Computed values

trigonal Ni2AuInSb (P3m1, No. 156), bismuth-on-antimony substitution (Bi(Sb)), 1 in 6 by GGA-PBEsol => density of states within about 0.4 eV of the Fermi level 0.440 states/eV per atom
LaCo2Zn5, (010) thin film, about 7 Å thick (on the ordered crystal's own axes), with Ga for the outermost Zn by GGA-PBEsol => mean distance to the nearest neighbour 2.447 Å, height between the outermost atoms 6.032 Å, distance from a replaced site to the nearest atom of the rest of the film 2.410 Å